r2SCAN with HSE06 band edges run on X1-Lu2O5Si, Al_Si (remark: further charges may be stable) finished: (1−/0) acceptor level above the valence band = 1.49 eV, (1−/0) acceptor level below the conduction band = 4.86 eV
HSE06 run on BiCl4I in C2/c finished: calculated electronic band gap of a single layer = 3.35 eV
r2SCAN run on Hf2Si0.5Ga0.5 in I4/mcm, random alloy finished: V/N = 19.1 Å³/atom
r2SCAN run on polar orthorhombic O2Zr, Vac_Zr⁰, zirconium-rich environment finished: ΔEf without atomic relaxation = 18.58 eV, change in total magnetic moment = 2 μB
r2SCAN+rVV10 run on Zr0.15W0.85S2 in R3m, disordered solid solution finished: mixing enthalpy = 46.3 meV atom⁻¹, symmetric Margules parameter W = 1.090 eV per shared site, volumetric mass density = 6.97 g cm⁻³, relative volume deviation from Vegard's law = -1.0 %
HSE06 run on AlBa2O6Sb (311) surface in Fm-3m, outermost layer half a layer of Sb, subsurface BaO3, from the bulk band edges finished: ionization potential (IP) = 6.12 eV
r2SCAN run on CuF2O3W in P21/m, Vac_F⁰, fluorine-rich environment finished: ΔEf without atomic relaxation = 4.26 eV, change in total magnetic moment = 0.9 μB
r2SCAN with HSE06 band edges run on orthorhombic BaO3Si, N_O, 4a position with (x, y, z) = (0.18, 0.28, 0.54) finished: full width at half maximum of the emission band at 300 K for electron capture at charge 0 = 0.76 eV
r2SCAN+rVV10 run on Br2GeHoTm in P3m1 (remark: 4f levels left out) finished: hull distance = 0.0 meV atom⁻¹, volumetric mass density = 6.76 g cm⁻³
HSE06 run on PbSn3Te4 (201) surface in Cmmm, outermost layer PbSn3Te4, subsurface PbSn3Te4, from the bulk band edges finished: ionization potential (IP) = 3.95 eV
r2SCAN run on Ge4La3Pd4 (114) surface in Immm, outermost layer Ge, subsurface Ge and LaPd finished: surface energy per unit area = 1.01 J m⁻²
r2SCAN+rVV10 with HSE06 band edges run on ordered CuIn0.5Ga0.5TeSe in C2, N_Te, in the growth regime where the defect forms most readily finished: formation energy at the VBM for charge state 0 = 2.57 eV, formation energy at the VBM for charge state -1 = 2.60 eV
HSE06 run on dolomite-type B2MnO6Sn (10-14) surface, outermost layer O, subsurface O and MnSnB2O2, from the bulk band edges finished: E_vac − E_CBM = 3.30 eV
DD-RSH-CAM run on Ba4O10Sn3 in I4/mmm, H_i finished: (0/1+) donor level above the valence band = 4.40 eV, (0/1+) donor level below the conduction band = 0.01 eV
r2SCAN run on B6Si (10-14) surface in R-3m, outermost layer B, subsurface 2 B finished: shift of the outer B atoms toward the vacuum, relative to the slab midplane = -1.19 angstrom
r2SCAN run on Au2Si2Y (001) surface in I4/mmm, outermost layer half a layer of Au, subsurface Si finished: vacuum work function = 4.36 eV